Simulation summary

r2SCAN gives NaMnHfS4 (sodium manganese hafnium sulfide) [Cm] a states at the Fermi level per eV per atom of its element (Mn 3d) of 0.38, a states at the Fermi level per eV per atom of its element (Hf 5d) of 0.046 and a states at the Fermi level per eV per atom of its element (S 3p) of 0.20.
r2SCAN gives intermetallic Y2Ni2Pt5Cu [P4/mbm] a states at the Fermi level per eV per atom of its element (Y 4d) of 0.25, a states at the Fermi level per eV per atom of its element (Ni 3d) of 0.79, a states at the Fermi level per eV per atom of its element (Pt 5d) of 0.38 and a states at the Fermi level per eV per atom of its element (Cu 3d) of 0.13.
r2SCAN predicts that intermetallic Sc3Ir2Pt [P4/mmm] has a states at the Fermi level per eV per atom of its element (Sc 3d) of 0.24, a states at the Fermi level per eV per atom of its element (Ir 5d) of 0.24 and a states at the Fermi level per eV per atom of its element (Pt 5d) of 0.25.
r2SCAN predicts that intermetallic CoRh2Ir [I-4m2] has a states at the Fermi level per eV per atom of its element (Co 3d) of 0.83, a states at the Fermi level per eV per atom of its element (Rh 4d) of 0.61 and a states at the Fermi level per eV per atom of its element (Ir 5d) of 0.71.
r2SCAN predicts that intermetallic Zr2Ag [C2/m] has a states at the Fermi level per eV per atom of its element (Zr 4d) of 0.94 and a states at the Fermi level per eV per atom of its element (Ag 4d) of 0.052.
r2SCAN gives intermetallic Co2FeAl [P4/mmm] a states at the Fermi level per eV per atom of its element (Co 3d) of 0.19, a states at the Fermi level per eV per atom of its element (Fe 3d) of 0.084 and a states at the Fermi level per eV per atom of its element (Al 3p) of 0.16.
r2SCAN gives intermetallic ScPtAuIn [F-43m] a states at the Fermi level per eV per atom of its element (Sc 3d) of 0.69, a states at the Fermi level per eV per atom of its element (Pt 5d) of 0.27, a states at the Fermi level per eV per atom of its element (Au 5d) of 0.098, a states at the Fermi level per eV per atom of its element (In 5s) of 0.055 and a states at the Fermi level per eV per atom of its element (In 5p) of 0.42.
r2SCAN predicts that intermetallic SrMg2Ir [Cmcm] has a states at the Fermi level per eV per atom of its element (Sr 4d) of 0.55 and a states at the Fermi level per eV per atom of its element (Ir 5d) of 0.44.
r2SCAN predicts that Al2CuPtNi2Ti2 [P-4m2] has a states at the Fermi level per eV per atom of its element (Ti 3d) of 0.91, a states at the Fermi level per eV per atom of its element (Ni 3d) of 0.68, a states at the Fermi level per eV per atom of its element (Pt 5d) of 0.37, a states at the Fermi level per eV per atom of its element (Cu 3d) of 0.092 and a states at the Fermi level per eV per atom of its element (Al 3p) of 0.25.
r2SCAN predicts that VPd6Au3 [P21/m] has a states at the Fermi level per eV per atom of its element (V 3d) of 1.73, a states at the Fermi level per eV per atom of its element (Pd 4d) of 0.51 and a states at the Fermi level per eV per atom of its element (Au 5d) of 0.15.
r2SCAN gives CaMnCuAs2 (calcium manganese copper arsenide) [I-4m2] a states at the Fermi level per eV per atom of its element (Ca 3d) of 0.12, a states at the Fermi level per eV per atom of its element (Mn 3d) of 0.13, a states at the Fermi level per eV per atom of its element (Cu 3d) of 0.084, a states at the Fermi level per eV per atom of its element (As 4s) of 0.014 and a states at the Fermi level per eV per atom of its element (As 4p) of 0.29.
r2SCAN predicts that intermetallic Ba2Pd6InBi [C2/m] has a states at the Fermi level per eV per atom of its element (Ba 5d) of 0.25, a states at the Fermi level per eV per atom of its element (Pd 4d) of 0.33, a states at the Fermi level per eV per atom of its element (In 5s) of 0.021, a states at the Fermi level per eV per atom of its element (In 5p) of 0.52, a states at the Fermi level per eV per atom of its element (Bi 6s) of 0.054 and a states at the Fermi level per eV per atom of its element (Bi 6p) of 0.99.